SrCo$_2$Ge$_2$ (space group I4/mmm), with the lattice vectors of SrRu$_2$Ge$_2$ by optPBE-vdW -> theoretical bandgap 0.00 eV
CaBiS$_3$ (space group C2/m) by PBEsol -> heat of formation -0.94 eV per atom
MoZnAl2 (space group I-4m2) by PET-OMat-S (machine-learned potential) -> volume 14.8 Å3/atom
SrCu$_3$Ga (space group I4mm) by MACE-MPA-0 (machine-learned potential) -> heat of formation -0.15 eV per atom